We ran r2SCAN+rVV10 on acetic acid adsorbed on a-SiO2 with a surface OH coverage of 4.1 per nm² (1.45 nm² cell) (remark: not checked against measurements; one patch of a glass that a learned potential made; the slab has a lower form) and found that its E_ads of the molecule (negative = bound) is -1.10 eV. When tetrakis(dimethylamido)hafnium adsorbed on a full inhibitor layer of trimethoxy(propyl)silane (bound by Si(nPr)(OMe)3 + H* → SiC5H13O2* + CH4O; 2.3 per nm²) on hydroxylated m-ZrO2(-111) with 4.5 bridging OH/nm² (1.33 nm² cell) is calculated with rev-vdW-DF2//r2SCAN+rVV10 (remark: not checked against measurements; includes a rearrangement of the surface), the E_ads of the molecule (negative = bound) is -0.53 eV. We ran optB88-vdW//r2SCAN+rVV10 on 1-hexyne adsorbed on a-HfO2 with a surface OH coverage of 6.7 per nm² (1.19 nm² cell) (remark: not checked against measurements; one patch of a glass that a learned potential made) and found that its E_ads of the molecule (negative = bound) is -1.09 eV. We ran rev-vdW-DF2//r2SCAN+rVV10 on dicarbonyl(cyclopentadienyl)cobalt adsorbed on a full inhibitor layer of acetylacetone (enol) (bound by Hacac → C5H7O2* + ½ H2; 2.5 per nm²), less one molecule per cell, on clean (0001) facet of Ru (1.57 nm² cell) (remark: not checked against measurements) and found that its E_ads of the molecule (negative = bound) is -0.69 eV. When (1,3-cyclohexadiene)(p-cymene)ruthenium adsorbed on Si(100)-(2×1) with two H per dimer, one on each dimer atom (1.18 nm² cell) is calculated with optB88-vdW//r2SCAN+rVV10 (remark: not checked against measurements; crowded by its periodic images), the E_ads of the molecule (negative = bound) is -1.02 eV. When tricarbonyl(2,3-dimethylbutadiene)ruthenium adsorbed on amorphous TiO2 with 4.1 OH per nm² (1.46 nm² cell) is calculated with optB88-vdW//r2SCAN+rVV10 (remark: not checked against measurements; one patch of a glass that a learned potential made), the E_ads of the molecule (negative = bound) is -1.17 eV. When RuO4 adsorbed on a full inhibitor layer of CF3COOH (bound by CF3COOH + NH2* → C2O2F3* + NH3; 3.4 per nm²) on amorphous Si3N4 film surface with NH2 and NH site densities of 4.3 and 4.3 nm⁻², respectively (1.16 nm² cell) is calculated with HSE06-D3(BJ)//r2SCAN+rVV10 (remark: not checked against measurements; one patch of a glass that a learned potential made; the slab has a lower form), the E_ads of the molecule (negative = bound) is -0.51 eV. We ran optB88-vdW//r2SCAN+rVV10 on MoCl5 adsorbed on a full inhibitor layer of benzotriazole (bound by benzotriazole → C6H5N3*; 2.0 per nm²), less one molecule per cell, on clean (110) facet of W (1.48 nm² cell) (remark: not checked against measurements) and found that its E_ads of the molecule (negative = bound) is -6.13 eV. When RuO4 adsorbed on a-Ta2O5 with a surface OH coverage of 4.7 per nm² (1.27 nm² cell) is calculated with rev-vdW-DF2//r2SCAN+rVV10 (remark: not checked against measurements; one patch of a glass that a learned potential made; the slab has a lower form), the E_ads of the molecule (negative = bound) is -0.52 eV. We ran r2SCAN+rVV10 on Mo(CO)6 adsorbed on a full inhibitor layer of benzenethiol (bound by PhSH → C6H5* + S* + ½ H2; 2.0 per nm²) on clean (110) facet of Mo (1.54 nm² cell) (remark: not checked against measurements) and found that its E_ads of the molecule (negative = bound) is -0.51 eV. When butanethiol adsorbed on 4H-SiC(0001) surface with each outermost Si atom capped by a single H (0.98 nm² cell) is calculated with optB88-vdW//r2SCAN+rVV10 (remark: not checked against measurements; on the hexagonally stacked one of this polytype's two terraces), the E_ads of the molecule (negative = bound) is -0.51 eV. We ran r2SCAN+rVV10 on Hf(NO3)4 adsorbed on amorphous Al2O3 with 7.2 OH per nm² (1.11 nm² cell) (remark: not checked against measurements; includes a surface proton's move; one patch of a glass that a learned potential made; the slab has a lower form) and found that its E_ads of the molecule (negative = bound) is -2.38 eV. When tetrakis(dimethylamido)hafnium adsorbed on a full inhibitor layer of acetylacetone (enol) (bound by Hacac → C5H7O2* + ½ H2; 2.7 per nm²), less one molecule per cell, on clean (111) facet of Cu (1.48 nm² cell) is calculated with optB88-vdW//r2SCAN+rVV10 (remark: not checked against measurements; the inhibitors move aside, over an unknown barrier), the E_ads of the molecule (negative = bound) is -1.21 eV. We ran rev-vdW-DF2//r2SCAN+rVV10 on bis(ethylcyclopentadienyl)ruthenium adsorbed on a full inhibitor layer of 1-hexyne (bound by BuCCH → C6H9* + ½ H2; 5.6 per nm²), less one molecule per cell, on clean (100)-oriented TiN surface (1.78 nm² cell) (remark: not checked against measurements; its electronic state is in doubt) and found that its E_ads of the molecule (negative = bound) is -0.60 eV. We ran optB88-vdW//r2SCAN+rVV10 on butanethiol adsorbed on clean (111) facet of Rh (0.99 nm² cell) (remark: not checked against measurements; its electronic state is in doubt; r2SCAN+rVV10's magnetism here may be an artefact) and found that its E_ads of the molecule (negative = bound) is -1.62 eV. We ran ωB97M-V//r2SCAN+rVV10 on AsH3 adsorbed on Si0.5Ge0.5(100)-2×1 surface with one hydrogen atom bonded to each end of every dimer (1.22 nm² cell) (remark: not checked against measurements; one random arrangement of the alloy) and found that its E_ads of the molecule (negative = bound) is -0.30 eV.